Computed values

Task: estimate the r2SCAN result for Y₂BiO₂ (space group I4/mmm, no. 139).
Answer: volume 20.2 Å³ per atom